Computed values

pristine wurtzite ZnO(10$\bar{1}$0), surface Zn atom (bonded to 3 O, and to C of the adsorbate; 0.2 Å above the adsorbate-free surface's top heavy atom) beside the adsorbed product of the step AlMe3 → AlMe2* + Me*, 0.75 nm⁻² coverage by PBEsol ΔSCF on r2SCAN+rVV10 geometries (remark: its lab check passed, but had no case like this; its calibration, in a metal, may not carry over; the product may have lower forms) → E$_B$(Zn 2p3/2) (adsorbate-free surface E$_{vac}$ = 0, calibrated to one experimental line) 1025.96 eV